Relaxed structures from a DFT study of the reaction Ga-O-H* + Zr(NMe2)4 → Ga-O-Zr(NMe2)3* + HNMe2 (next cycle's ligand exchange; following O-H* + GaMe3 → O-GaMe2* + CH4 and then O-GaMe2* + H2O → O-GaMe(OH)* + CH4 and then O-GaMe(OH)* + H2O → O-Ga(OH)2* + CH4; the grafted Ga is bonded to one O and one OH of the surface) on α-cristobalite SiO2(101) with 4.9 single silanols per nm²

They can include metastable forms, forms that only their symmetry keeps from distorting, and reference structures, such as a clean host or a free molecule. Many lattices were held, and may come from another functional. Learned potentials proposed many of the starting structures, and made any amorphous part.

A slab (8 C, 1 Ga, 41 H, 4 N, 66 O, 32 Si and 1 Zr atoms), relaxed in r2SCAN+rVV10 with the first 40 atoms held:
153
Lattice="12.8567 0 0 -2.0524 12.6918 0 0 0 27.5" pbc="T T F"
H 7.08 2.814 6
H 3.353 5.987 6
H -0.375 9.16 6
H 8.755 12.333 6
H 1.73 0.184 6.474
H 10.859 3.357 6.474
H 7.132 6.53 6.474
H 3.405 9.703 6.474
O 5.86 1.102 7.332
O 2.133 4.275 7.332
O 11.262 7.448 7.332
O 7.535 10.621 7.332
Si 6.589 2.542 7.355
Si 2.862 5.715 7.355
Si -0.866 8.888 7.355
Si 8.264 12.061 7.355
Si 2.254 0.294 7.843
O 9.266 0.518 7.774
Si 11.383 3.467 7.843
O 5.539 3.691 7.774
Si 7.656 6.64 7.843
O 1.812 6.864 7.774
Si 3.929 9.813 7.843
O 10.942 10.037 7.774
O 0 2.816 7.898
O 9.129 5.989 7.898
O 5.402 9.162 7.898
O 1.675 12.335 7.898
Si 5.232 0.017 8.345
O 2.383 1.84 8.29
Si 1.505 3.19 8.345
O 11.512 5.013 8.29
Si 10.634 6.363 8.345
O 7.785 8.186 8.29
Si 6.907 9.536 8.345
O 4.058 11.358 8.29
O 7.806 2.577 8.414
O 4.078 5.75 8.414
O 0.351 8.923 8.414
O 9.48 12.096 8.414
Si 9.111 1.723 8.848
Si 10.773 11.237 8.85
O 10.41 2.681 8.867
Si 5.378 4.893 8.857
O 6.681 5.849 8.867
Si 1.649 8.065 8.854
O 2.955 9.018 8.868
O -0.773 12.185 8.87
O 5.231 0.621 9.847
O 1.566 3.828 9.821
O 10.67 7.016 9.818
O 6.928 10.157 9.837
O 1.439 7.488 10.349
O 10.489 10.664 10.332
O 8.959 1.152 10.352
O 5.198 4.331 10.363
O 0.181 2.091 11.218
O 9.187 5.332 11.179
Si 9.99 6.737 11.245
Si 4.595 0.384 11.316
Si 0.912 3.538 11.26
O 5.469 8.523 11.294
Si 6.281 9.925 11.292
O 1.78 11.652 11.338
O -0.16 4.711 11.568
O 8.971 7.935 11.603
O 5.297 11.156 11.639
O 3.602 1.603 11.678
Si 11.063 10.804 11.837
Si 9.473 1.388 11.87
Si 5.675 4.533 11.9
Si 1.91 7.668 11.888
O -0.336 10.131 11.888
O 10.937 0.775 12.14
O 7.153 3.924 12.139
O 3.388 7.05 12.095
O 9.563 2.954 12.249
Si 8.698 4.313 12.347
O 5.785 6.101 12.293
O 2.025 9.214 12.328
O -1.637 12.354 12.27
O 5.796 0.422 12.413
Si 12.505 1.076 12.372
O 2.049 3.594 12.404
O 11.144 6.703 12.378
Si 4.915 7.459 12.39
O 7.451 9.932 12.416
Si 1.142 10.581 12.393
Si -0.39 5.832 12.712
Si 5.101 12.316 12.747
O 8.424 0.615 12.826
Si 3.369 2.742 12.821
O 0.868 6.84 12.817
Si 8.764 9.048 12.76
O 10.049 10.027 12.843
O 4.644 3.745 12.858
O -0.091 1.771 13.827
O 8.944 5.03 13.797
O 5.038 8.127 13.879
O 1.072 11.179 13.858
H 0.83 1.748 14.14
H 9.854 4.967 14.125
O -0.736 5.072 14.119
H -0.387 4.176 14.219
H 5.933 8.156 14.242
O 8.435 8.319 14.18
O 4.861 11.696 14.24
O 3.021 2.104 14.257
H 8.708 7.395 14.265
H 3.68 1.511 14.723
H 3.129 5.724 14.692
H -0.73 8.921 14.729
H 5.633 11.357 14.702
H 11.429 7.31 14.961
H 5.573 0.465 15.131
H 3.614 9.502 15.08
H 1.453 5.917 15.237
Ga 1.966 11.437 15.411
O 4.683 0.442 15.502
C -1.11 8.223 15.482
C 2.482 5.803 15.582
O 3.017 9.875 15.745
H -0.886 10.868 15.774
H 10.845 8.668 15.93
H 2.566 4.842 16.118
H 4.931 6.609 16.103
N 2.861 6.915 16.429
N -0.101 7.925 16.469
H -0.648 5.897 16.719
C -0.547 11.211 16.751
H -0.787 12.282 16.836
C 4.208 6.732 16.926
N 0.891 10.971 16.916
Zr 1.754 8.585 16.961
C -0.453 6.799 17.317
H 4.535 7.588 17.526
H -1.118 10.676 17.522
H 4.288 5.835 17.563
H 11.516 7.003 17.936
H 0.376 6.552 17.998
H 3.19 0.054 18.077
C 1.355 11.669 18.125
H 2.435 11.554 18.247
H 4.008 9.535 18.593
N 2.098 8.734 18.983
H 0.869 11.254 19.016
C 3.382 9.217 19.438
H 0.248 8.081 19.734
H 3.944 8.449 19.993
C 1.231 8.403 20.089
H 3.272 10.09 20.102
H 1.647 7.596 20.714
H 1.074 9.273 20.748

A slab (8 C, 1 Ga, 41 H, 4 N, 66 O, 32 Si and 1 Zr atoms), relaxed in r2SCAN+rVV10 with the first 40 atoms held:
153
Lattice="12.8567 0 0 -2.0524 12.6918 0 0 0 27.5" pbc="T T F"
H 7.08 2.814 6
H 3.353 5.987 6
H -0.375 9.16 6
H 8.755 12.333 6
H 1.73 0.184 6.474
H 10.859 3.357 6.474
H 7.132 6.53 6.474
H 3.405 9.703 6.474
O 5.86 1.102 7.332
O 2.133 4.275 7.332
O 11.262 7.448 7.332
O 7.535 10.621 7.332
Si 6.589 2.542 7.355
Si 2.862 5.715 7.355
Si -0.866 8.888 7.355
Si 8.264 12.061 7.355
Si 2.254 0.294 7.843
O 9.266 0.518 7.774
Si 11.383 3.467 7.843
O 5.539 3.691 7.774
Si 7.656 6.64 7.843
O 1.812 6.864 7.774
Si 3.929 9.813 7.843
O 10.942 10.037 7.774
O 0 2.816 7.898
O 9.129 5.989 7.898
O 5.402 9.162 7.898
O 1.675 12.335 7.898
Si 5.232 0.017 8.345
O 2.383 1.84 8.29
Si 1.505 3.19 8.345
O 11.512 5.013 8.29
Si 10.634 6.363 8.345
O 7.785 8.186 8.29
Si 6.907 9.536 8.345
O 4.058 11.358 8.29
O 7.806 2.577 8.414
O 4.078 5.75 8.414
O 0.351 8.923 8.414
O 9.48 12.096 8.414
Si 5.377 4.89 8.849
Si 10.772 11.237 8.85
Si 9.11 1.721 8.852
O 10.409 2.679 8.866
O 6.68 5.848 8.867
Si 1.652 8.068 8.856
O 2.957 9.019 8.866
O -0.774 12.184 8.87
O 5.234 0.622 9.849
O 1.557 3.835 9.815
O 10.685 7 9.825
O 6.921 10.181 9.828
O 5.182 4.289 10.336
O 10.482 10.664 10.331
O 8.948 1.155 10.357
O 1.471 7.51 10.365
O 0.17 2.084 11.204
Si 0.9 3.53 11.248
O 9.21 5.302 11.182
O 5.483 8.508 11.232
Si 4.614 0.37 11.324
Si 10.01 6.709 11.253
Si 6.28 9.922 11.282
O 1.782 11.643 11.315
O -0.172 4.699 11.568
O 8.988 7.903 11.608
O 3.616 1.589 11.699
O 5.275 11.112 11.685
Si 11.051 10.806 11.839
Si 9.442 1.362 11.887
Si 5.674 4.506 11.861
Si 1.922 7.695 11.911
O -0.344 10.141 11.889
O 10.919 0.763 12.134
O 7.148 3.892 12.1
O 5.799 6.079 12.203
O 3.405 7.091 12.163
O 9.551 2.929 12.281
Si 8.688 4.288 12.339
Si 4.964 7.451 12.342
O -1.656 12.355 12.275
O 5.797 0.378 12.432
Si 12.482 1.076 12.362
O 2.048 3.598 12.376
O 11.156 6.676 12.398
O 1.992 9.234 12.384
O 7.457 9.893 12.392
Si 1.125 10.615 12.399
Si -0.367 5.815 12.722
O 8.397 0.59 12.835
Si 3.364 2.75 12.81
O 4.64 3.757 12.847
O 0.892 6.826 12.819
Si 8.77 9.027 12.753
O 10.048 10.013 12.843
Si 5.093 12.254 12.826
O -0.109 1.795 13.808
O 8.885 5.027 13.79
O 5.188 8.074 13.834
O 1.014 11.294 13.831
H 0.812 1.771 14.119
O -0.641 5.056 14.145
H 6.096 8.287 14.095
H -0.405 4.116 14.171
H 9.779 4.957 14.154
H 8.657 7.345 14.213
O 8.442 8.288 14.172
O 2.999 2.175 14.268
O 5 11.685 14.328
H -0.533 9.042 14.534
H 3.691 1.617 14.744
H 4.411 10.965 14.654
H -1.096 7.392 14.858
H 5.592 0.644 15.128
H 3.467 5.309 15.123
H 1.869 6.099 15.061
H 3.684 7.678 15.077
C -0.824 8.346 15.325
Ga 1.961 11.63 15.347
O 4.69 0.632 15.471
O 3.115 10.192 15.607
C 2.766 5.957 15.663
H 11.12 8.735 15.803
H -0.885 10.912 15.833
N 3.377 7.266 15.963
H 5.3 6.399 16.249
N 0.246 8.166 16.28
H 2.492 5.461 16.597
H -0.199 6.14 16.699
C 4.615 7.096 16.745
Zr 2.019 9.044 16.779
C -0.545 11.298 16.794
H 5.115 8.06 16.854
N 0.91 11.18 16.91
H -0.862 12.348 16.867
C -0.038 7.096 17.218
H -1.051 10.738 17.592
H 4.367 6.712 17.737
H -0.926 7.303 17.837
H 0.81 6.939 17.905
H 3.116 0.287 18.044
H 4.34 10.052 18.121
C 1.374 11.925 18.088
H 2.466 11.908 18.15
N 2.64 8.96 18.737
C 3.903 9.619 19.028
H 0.971 11.483 19.009
H 4.639 8.919 19.454
H 1.064 7.996 19.748
H 3.771 10.437 19.755
C 2.043 8.438 19.946
H 2.676 7.668 20.416
H 1.901 9.235 20.693

A slab (8 C, 1 Ga, 41 H, 4 N, 66 O, 32 Si and 1 Zr atoms), relaxed in r2SCAN+rVV10 with the first 40 atoms held:
153
Lattice="12.8567 0 0 -2.0524 12.6918 0 0 0 27.5" pbc="T T F"
H 7.08 2.814 6
H 3.353 5.987 6
H -0.375 9.16 6
H 8.755 12.333 6
H 1.73 0.184 6.474
H 10.859 3.357 6.474
H 7.132 6.53 6.474
H 3.405 9.703 6.474
O 5.86 1.102 7.332
O 2.133 4.275 7.332
O 11.262 7.448 7.332
O 7.535 10.621 7.332
Si 6.589 2.542 7.355
Si 2.862 5.715 7.355
Si -0.866 8.888 7.355
Si 8.264 12.061 7.355
Si 2.254 0.294 7.843
O 9.266 0.518 7.774
Si 11.383 3.467 7.843
O 5.539 3.691 7.774
Si 7.656 6.64 7.843
O 1.812 6.864 7.774
Si 3.929 9.813 7.843
O 10.942 10.037 7.774
O 0 2.816 7.898
O 9.129 5.989 7.898
O 5.402 9.162 7.898
O 1.675 12.335 7.898
Si 5.232 0.017 8.345
O 2.383 1.84 8.29
Si 1.505 3.19 8.345
O 11.512 5.013 8.29
Si 10.634 6.363 8.345
O 7.785 8.186 8.29
Si 6.907 9.536 8.345
O 4.058 11.358 8.29
O 7.806 2.577 8.414
O 4.078 5.75 8.414
O 0.351 8.923 8.414
O 9.48 12.096 8.414
Si 9.106 1.721 8.848
Si 10.777 11.237 8.85
O 10.409 2.676 8.865
Si 5.377 4.893 8.857
O 6.682 5.846 8.867
Si 1.647 8.068 8.852
O 2.959 9.012 8.868
O -0.774 12.19 8.867
O 5.34 0.661 9.816
O 10.665 7.006 9.817
O 6.909 10.137 9.846
O 1.524 3.789 9.855
O 8.914 1.146 10.341
O 10.545 10.655 10.338
O 5.17 4.345 10.366
O 1.406 7.519 10.351
O 1.854 11.583 11.092
Si 4.662 0.317 11.231
O 9.206 5.339 11.24
O 0.084 2.124 11.289
Si 0.895 3.525 11.321
Si 10.02 6.741 11.263
Si 6.317 9.871 11.323
O 5.579 8.429 11.357
O 3.598 1.495 11.547
O 9.009 7.945 11.619
O -0.078 4.749 11.713
O 5.275 11.049 11.7
Si -1.745 10.825 11.844
Si 9.421 1.349 11.864
Si 5.666 4.476 11.904
Si 1.941 7.691 11.868
O -0.263 10.201 11.945
O 3.406 7.028 11.981
O 10.872 0.679 12.076
O 7.155 3.873 12.068
O 9.551 2.911 12.259
O 2.099 9.242 12.312
Si 1.261 10.631 12.275
O -1.635 12.383 12.259
O 5.777 0.32 12.404
Si 12.407 1.054 12.388
O 2.063 3.431 12.45
Si 8.695 4.274 12.355
O 5.746 6.013 12.408
O 11.195 6.741 12.363
Si 4.912 7.401 12.426
O 7.516 9.945 12.406
Si 3.408 2.581 12.729
O 8.362 0.597 12.815
O 4.645 3.609 12.822
Si -0.34 5.922 12.809
Si 8.823 9.067 12.771
O 10.127 10.02 12.848
Si 5.096 12.232 12.793
O 0.932 6.917 12.862
O 1.395 11.485 13.629
H 3.243 0.715 13.843
O 8.973 4.881 13.843
O 12.511 1.652 13.892
O 4.998 8.034 13.919
H 8.718 5.795 14.023
O 3.227 1.664 14.098
O 8.587 8.311 14.198
H 0.518 1.886 14.253
O -0.577 5.339 14.298
H 4.249 8.555 14.262
O 5.031 11.659 14.309
H 11.403 4.969 14.461
H 4.506 10.864 14.529
H 6.181 2.202 14.643
H 7.712 8.436 14.581
H -0.766 12.202 14.842
H 6.368 3.934 14.905
H 0.889 3.826 15.325
O 3.154 9.81 15.306
Ga 2.006 11.259 15.339
C 6.238 2.97 15.419
H 5.957 0.093 15.47
H 2.599 4.151 15.658
H -1.041 10.672 15.692
C -0.753 11.725 15.823
O 5.068 0.055 15.853
H 7.156 2.802 16.01
C 1.656 3.826 16.111
N 5.054 2.968 16.243
H 3.445 9.558 16.19
H -1.516 12.203 16.444
N 0.573 11.864 16.452
H -0.25 1.992 16.623
H 5.014 5.053 16.601
Zr 3.624 1.546 16.666
N 1.806 2.525 16.744
H 1.351 4.596 16.84
C 5.042 4.098 17.154
C 0.566 2.104 17.356
H 0.226 10.177 17.719
H 4.161 4.071 17.805
H 5.934 4.116 17.802
C 0.546 11.228 17.78
H 0.687 1.144 17.869
H 0.224 2.835 18.108
H 5.993 0.846 18.214
H 1.532 11.279 18.249
H -0.157 11.751 18.44
N 3.987 1.294 18.674
C 5.329 0.928 19.08
H 2.129 1.79 19.516
H 3.295 12.65 19.61
C 3.125 1.462 19.82
H 5.761 1.675 19.765
H 3.018 0.525 20.395
H 3.527 2.216 20.517

A slab (8 C, 1 Ga, 41 H, 4 N, 66 O, 32 Si and 1 Zr atoms), relaxed in r2SCAN+rVV10 with the first 40 atoms held:
153
Lattice="12.8567 0 0 -2.0524 12.6918 0 0 0 27.5" pbc="T T F"
H 7.08 2.814 6
H 3.353 5.987 6
H -0.375 9.16 6
H 8.755 12.333 6
H 1.73 0.184 6.474
H 10.859 3.357 6.474
H 7.132 6.53 6.474
H 3.405 9.703 6.474
O 5.86 1.102 7.332
O 2.133 4.275 7.332
O 11.262 7.448 7.332
O 7.535 10.621 7.332
Si 6.589 2.542 7.355
Si 2.862 5.715 7.355
Si -0.866 8.888 7.355
Si 8.264 12.061 7.355
Si 2.254 0.294 7.843
O 9.266 0.518 7.774
Si 11.383 3.467 7.843
O 5.539 3.691 7.774
Si 7.656 6.64 7.843
O 1.812 6.864 7.774
Si 3.929 9.813 7.843
O 10.942 10.037 7.774
O 0 2.816 7.898
O 9.129 5.989 7.898
O 5.402 9.162 7.898
O 1.675 12.335 7.898
Si 5.232 0.017 8.345
O 2.383 1.84 8.29
Si 1.505 3.19 8.345
O 11.512 5.013 8.29
Si 10.634 6.363 8.345
O 7.785 8.186 8.29
Si 6.907 9.536 8.345
O 4.058 11.358 8.29
O 7.806 2.577 8.414
O 4.078 5.75 8.414
O 0.351 8.923 8.414
O 9.48 12.096 8.414
Si 9.101 1.722 8.843
O 10.41 2.669 8.867
Si 5.377 4.894 8.864
O 6.684 5.844 8.865
Si 1.644 8.067 8.85
O 2.959 9.008 8.869
Si 10.777 11.239 8.851
O -0.773 12.191 8.866
O 5.347 0.654 9.817
O 10.666 6.986 9.833
O 1.558 3.783 9.854
O 6.943 10.118 9.85
O 8.848 1.152 10.328
O 1.374 7.51 10.343
O 10.547 10.681 10.346
O 5.179 4.376 10.387
O 1.884 11.556 11.098
Si 4.688 0.291 11.237
O 0.101 2.088 11.232
O 9.255 5.252 11.218
Si 0.938 3.471 11.311
Si 10.026 6.677 11.278
O 5.603 8.378 11.323
Si 6.356 9.813 11.321
O 3.627 1.465 11.565
O -0.049 4.682 11.717
O 9.009 7.861 11.673
O 5.308 10.991 11.683
Si 9.405 1.305 11.834
O 10.867 0.636 11.925
Si 5.657 4.499 11.935
O 3.388 7.004 11.932
Si 1.924 7.672 11.853
O -0.262 10.219 11.937
Si -1.748 10.833 11.856
O 7.149 3.9 12.097
Si 12.375 1.042 12.329
O 9.542 2.856 12.284
O 2.076 9.213 12.314
Si 1.267 10.62 12.283
O -1.653 12.383 12.32
O 5.822 0.289 12.392
Si 8.7 4.24 12.362
O 11.196 6.638 12.392
Si 4.872 7.42 12.414
O 7.534 9.858 12.425
O 2.086 3.368 12.454
O 5.701 6.026 12.479
O 8.395 0.524 12.815
Si 3.444 2.539 12.76
O 4.651 3.605 12.84
Si -0.315 5.855 12.799
Si 8.861 9.011 12.814
O 10.13 10.011 12.838
Si 5.118 12.167 12.772
O 0.937 6.872 12.859
O 1.412 11.464 13.638
O 12.479 1.672 13.825
O 8.861 4.932 13.828
O 4.855 8.2 13.84
H 3.3 0.679 13.879
H 12.065 2.529 13.977
O 3.359 1.628 14.132
H 9.753 5.036 14.181
O -0.649 5.206 14.259
O 8.759 8.362 14.291
H 4.015 8.476 14.257
H 5.001 10.574 14.349
O 4.983 11.537 14.267
H 8.33 7.504 14.371
H 6.108 1.933 14.532
H 0.086 4.976 14.84
H 6.594 3.596 14.873
H -0.744 12.491 14.852
H 1.503 3.759 14.974
C 6.382 2.621 15.336
O 2.749 9.483 15.395
Ga 1.937 11.124 15.364
H -1.154 10.91 15.549
H 3.09 4.239 15.591
H 3.941 12.478 15.559
H 7.329 2.273 15.786
C -0.786 11.921 15.78
C 2.088 3.925 15.9
O 3.056 12.505 15.955
N 5.325 2.723 16.316
H 2.954 9.194 16.29
H 0.107 2.187 16.431
N 0.532 11.894 16.439
H -1.523 12.399 16.433
H 1.631 4.764 16.458
Zr 3.769 1.427 16.717
N 2.147 2.727 16.699
H 5.716 4.743 16.798
C 0.845 2.382 17.227
C 5.617 3.76 17.288
H -0.046 10.217 17.631
C 0.401 11.217 17.74
H 6.562 3.569 17.825
H 0.903 1.482 17.851
H 0.442 3.189 17.863
H 4.818 3.837 18.031
H 1.378 11.114 18.221
H -0.237 11.798 18.417
H 3.471 12.602 18.534
N 3.919 1.259 18.759
C 4.974 0.437 19.32
H 2.463 2.636 19.371
C 3.214 1.971 19.801
H 5.701 1.043 19.885
H 2.522 12.374 20.019
H 3.904 2.583 20.406
H 2.71 1.28 20.499

A slab (8 C, 1 Ga, 41 H, 4 N, 66 O, 32 Si and 1 Zr atoms), relaxed in r2SCAN+rVV10 with the first 40 atoms held:
153
Lattice="12.8567 0 0 -2.0524 12.6918 0 0 0 27.5" pbc="T T F"
H 7.08 2.814 6
H 3.353 5.987 6
H -0.375 9.16 6
H 8.755 12.333 6
H 1.73 0.184 6.474
H 10.859 3.357 6.474
H 7.132 6.53 6.474
H 3.405 9.703 6.474
O 5.86 1.102 7.332
O 2.133 4.275 7.332
O 11.262 7.448 7.332
O 7.535 10.621 7.332
Si 6.589 2.542 7.355
Si 2.862 5.715 7.355
Si -0.866 8.888 7.355
Si 8.264 12.061 7.355
Si 2.254 0.294 7.843
O 9.266 0.518 7.774
Si 11.383 3.467 7.843
O 5.539 3.691 7.774
Si 7.656 6.64 7.843
O 1.812 6.864 7.774
Si 3.929 9.813 7.843
O 10.942 10.037 7.774
O 0 2.816 7.898
O 9.129 5.989 7.898
O 5.402 9.162 7.898
O 1.675 12.335 7.898
Si 5.232 0.017 8.345
O 2.383 1.84 8.29
Si 1.505 3.19 8.345
O 11.512 5.013 8.29
Si 10.634 6.363 8.345
O 7.785 8.186 8.29
Si 6.907 9.536 8.345
O 4.058 11.358 8.29
O 7.806 2.577 8.414
O 4.078 5.75 8.414
O 0.351 8.923 8.414
O 9.48 12.096 8.414
Si 9.105 1.72 8.847
Si 1.645 8.067 8.849
Si 10.777 11.238 8.847
O 10.407 2.675 8.866
Si 5.375 4.895 8.861
O 6.686 5.84 8.867
O 2.959 9.009 8.868
O -0.774 12.191 8.866
O 5.357 0.662 9.813
O 10.657 6.983 9.831
O 6.946 10.124 9.848
O 1.54 3.786 9.857
O 8.902 1.142 10.339
O 1.378 7.509 10.339
O 10.543 10.66 10.334
O 5.148 4.381 10.381
O 1.859 11.582 11.073
Si 4.678 0.306 11.223
O 0.052 2.135 11.25
Si 0.901 3.511 11.317
O 9.24 5.32 11.304
Si 10.042 6.731 11.295
O 5.645 8.383 11.344
Si 6.366 9.832 11.324
O 3.623 1.489 11.537
O -0.05 4.747 11.721
O 9.032 7.931 11.661
O 5.3 11.001 11.669
Si 1.942 7.694 11.842
Si -1.74 10.849 11.834
Si 9.403 1.324 11.865
Si 5.624 4.501 11.925
O 3.409 7.03 11.911
O -0.263 10.214 11.928
O 10.865 0.677 12.067
O 7.113 3.882 12.059
O -1.618 12.414 12.231
O 9.495 2.883 12.287
O 2.101 9.244 12.271
Si 1.265 10.632 12.257
O 5.797 0.289 12.393
Si 12.399 1.067 12.361
Si 8.652 4.257 12.365
O 11.228 6.727 12.384
Si 4.887 7.43 12.422
O 7.543 9.919 12.428
O 2.047 3.364 12.464
O 5.694 6.019 12.486
Si 3.413 2.545 12.74
O 8.362 0.542 12.815
O 4.621 3.61 12.839
Si -0.299 5.917 12.82
Si 8.867 9.065 12.813
O 10.128 10.078 12.849
Si 5.099 12.171 12.762
O 0.964 6.918 12.865
O 1.411 11.476 13.615
H 3.307 0.653 13.837
O 8.842 4.958 13.837
O 4.86 8.211 13.845
O 12.5 1.686 13.859
O 3.288 1.605 14.097
H 0.512 1.891 14.225
O -0.494 5.329 14.316
H 8.626 7.427 14.299
O 8.724 8.385 14.273
H 4.021 8.466 14.276
H 5.032 10.57 14.34
O 4.96 11.53 14.254
H 11.515 4.908 14.494
H 6.172 1.941 14.55
H 8.396 4.519 14.569
H 6.442 3.661 14.802
H -0.759 12.265 14.751
H 1.198 3.878 15.249
C 6.33 2.694 15.326
Ga 1.92 11.094 15.342
O 2.732 9.457 15.363
H 3.907 12.451 15.518
H -1.178 10.772 15.604
H 2.915 4.085 15.652
C -0.816 11.802 15.736
H 7.29 2.473 15.831
O 3.017 12.502 15.9
C 1.932 3.834 16.067
N 5.23 2.739 16.25
H 2.699 9.027 16.223
H -1.563 12.343 16.326
N 0.497 11.844 16.405
H -0.127 2.178 16.562
Zr 3.696 1.4 16.657
N 1.966 2.534 16.718
H 5.399 4.805 16.677
H 1.653 4.632 16.775
C 5.38 3.829 17.193
C 0.684 2.22 17.308
H -0.02 10.183 17.647
C 0.379 11.206 17.727
H 0.712 1.252 17.82
H 6.313 3.747 17.777
H 4.548 3.85 17.904
H 0.392 2.977 18.056
H 1.352 11.173 18.225
H 5.96 0.485 18.269
H -0.301 11.774 18.374
N 4.007 1.164 18.672
C 5.296 0.672 19.118
H 2.198 1.878 19.46
H 3.148 12.419 19.681
H 5.792 1.395 19.784
C 3.148 1.456 19.794
H 2.932 0.553 20.39
H 3.616 2.183 20.479

A slab (8 C, 1 Ga, 41 H, 4 N, 66 O, 32 Si and 1 Zr atoms), relaxed in r2SCAN+rVV10 with the first 40 atoms held:
153
Lattice="12.8567 0 0 -2.0524 12.6918 0 0 0 27.5" pbc="T T F"
H 7.08 2.814 6
H 3.353 5.987 6
H -0.375 9.16 6
H 8.755 12.333 6
H 1.73 0.184 6.474
H 10.859 3.357 6.474
H 7.132 6.53 6.474
H 3.405 9.703 6.474
O 5.86 1.102 7.332
O 2.133 4.275 7.332
O 11.262 7.448 7.332
O 7.535 10.621 7.332
Si 6.589 2.542 7.355
Si 2.862 5.715 7.355
Si -0.866 8.888 7.355
Si 8.264 12.061 7.355
Si 2.254 0.294 7.843
O 9.266 0.518 7.774
Si 11.383 3.467 7.843
O 5.539 3.691 7.774
Si 7.656 6.64 7.843
O 1.812 6.864 7.774
Si 3.929 9.813 7.843
O 10.942 10.037 7.774
O 0 2.816 7.898
O 9.129 5.989 7.898
O 5.402 9.162 7.898
O 1.675 12.335 7.898
Si 5.232 0.017 8.345
O 2.383 1.84 8.29
Si 1.505 3.19 8.345
O 11.512 5.013 8.29
Si 10.634 6.363 8.345
O 7.785 8.186 8.29
Si 6.907 9.536 8.345
O 4.058 11.358 8.29
O 7.806 2.577 8.414
O 4.078 5.75 8.414
O 0.351 8.923 8.414
O 9.48 12.096 8.414
Si 9.111 1.722 8.847
Si 1.646 8.065 8.847
Si 10.772 11.237 8.844
O 10.409 2.681 8.865
Si 5.376 4.892 8.858
O 6.681 5.846 8.867
O 2.956 9.014 8.869
O -0.773 12.185 8.869
O 5.276 0.65 9.833
O 1.569 3.823 9.829
O 10.674 7.004 9.826
O 6.925 10.132 9.851
O 8.966 1.143 10.348
O 1.404 7.472 10.328
O 10.482 10.655 10.318
O 5.182 4.322 10.36
O 0.195 2.079 11.213
O 9.245 5.306 11.212
O 1.871 11.579 11.191
Si 4.647 0.329 11.286
Si 0.949 3.51 11.28
Si 10.036 6.717 11.274
Si 6.352 9.871 11.337
O 5.566 8.457 11.359
O -0.101 4.682 11.65
O 3.604 1.494 11.685
O 9.017 7.903 11.664
O 5.347 11.078 11.726
Si 1.955 7.636 11.837
O -0.279 10.113 11.769
Si -1.737 10.795 11.796
Si 9.499 1.361 11.861
Si 5.69 4.471 11.892
O 3.423 6.981 11.949
O 10.963 0.731 12.106
O 7.179 3.866 12.062
O -1.573 12.344 12.222
Si 12.528 1.042 12.35
O 9.601 2.924 12.252
Si 8.711 4.27 12.342
O 2.082 9.184 12.278
Si 1.201 10.553 12.266
O 5.823 0.36 12.406
O 2.103 3.515 12.414
O 5.773 6.016 12.362
O 11.208 6.685 12.39
Si 4.924 7.398 12.409
O 7.548 9.907 12.428
O 8.45 0.596 12.819
Si 3.409 2.637 12.82
O 4.696 3.625 12.85
Si -0.327 5.835 12.759
O 0.938 6.845 12.828
Si 8.87 9.045 12.807
O 10.151 10.03 12.841
Si 5.137 12.284 12.779
O 1.132 11.252 13.691
O -0.085 1.708 13.821
O 8.847 4.957 13.816
O 4.962 8.069 13.874
H 0.83 1.669 14.142
H 9.747 5.044 14.158
O -0.619 5.157 14.215
O 3.062 2.011 14.271
H -0.341 4.239 14.318
H 8.34 7.517 14.329
O 8.747 8.389 14.284
O 4.903 11.733 14.301
H 3.355 5.493 14.434
H 3.82 9.361 14.458
H 3.633 1.347 14.72
H 4.537 7.569 14.716
H 5.608 11.194 14.672
H 0.441 8.722 14.913
H 2.041 6.458 15.096
O 3.195 9.602 15.17
Ga 2.023 11.075 15.25
C 2.976 5.947 15.362
H -0.759 9.927 15.387
H 5.494 0.171 15.559
H 5.637 5.668 15.601
O 4.557 0.06 15.764
C 0.004 9.24 15.774
N 3.937 6.888 15.943
H 2.729 5.129 16.055
C 5.129 6.194 16.423
H -0.497 8.495 16.399
H 5.502 9.701 16.506
N 1.06 9.952 16.528
H 5.837 6.912 16.848
Zr 2.877 8.47 16.962
H 4.893 5.444 17.192
H -0.299 11.361 17.371
C 5.406 10.015 17.551
H 5.414 11.116 17.582
C 0.493 10.665 17.68
N 4.195 9.469 18.141
H 6.302 9.659 18.081
H -0.423 7.843 18.243
H 1.276 11.242 18.178
N 1.644 7.476 18.277
H 0.063 9.966 18.406
H 0.016 6.142 18.459
H 2.426 5.542 18.738
H 3.637 6.83 18.664
C 0.302 7.176 18.708
C 2.597 6.607 18.958
C 4.098 9.758 19.557
H 4.087 10.843 19.741
H 0.202 7.284 19.8
H 3.177 9.337 19.969
H 2.557 6.743 20.05
H 4.951 9.34 20.114
